DFT results

Compound & Space group & Case & Functional & Remark & Result \\
\hline
Nb2W3 & Fmmm & - & DFT-PBEsol & - & density of states within about 0.2 eV of the Fermi level 0.499 states/eV per atom \\
vanadium disilicide & - & slab cut parallel to the (0001) plane, roughly 8 angstroms thick & DFT-PBE & doubtful & density of states within about 0.2 eV of the Fermi level 0.998 states/eV per atom \\
TiZrNTe2 & R3m & - & PBE+D3(BJ) & - & density of states within about 0.2 eV of the Fermi level 0.402 states/eV per atom \\
rutile-type iridium dioxide & - & (110) surface plane, d_slab = 16.0 Å & DFT (LDA) & - & density of states within about 0.2 eV of the Fermi level 0.627 states/eV per atom \\
rhombohedral SrCu2Ga & R-3m, #166 & (11-20) surface plane, d_slab = 4.2 Å & PBE+D3(BJ) & - & density of states within about 0.2 eV of the Fermi level 0.847 states/eV per atom \\
tetragonal LaPd2Sb2 & P4/nmm, #129 & (100) surface plane, d_slab = 4.6 Å & DFT-PBE & - & density of states within about 0.2 eV of the Fermi level 0.545 states/eV per atom \\
manganese phosphide & - & slab cut parallel to the (100) plane, thickness ~10 Å, Te replacing the outermost P atoms & DFT-r2SCAN & - & density of states within about 0.2 eV of the Fermi level 0.378 states/eV per atom; spin polarisation near the Fermi level -43.03 %; largest spin moment on one atom 3.040 μB \\
WC-type tantalum mononitride & - & (11-20) surface plane, d_slab = 4.4 Å & WC & - & density of states within about 0.2 eV of the Fermi level 0.975 states/eV per atom \\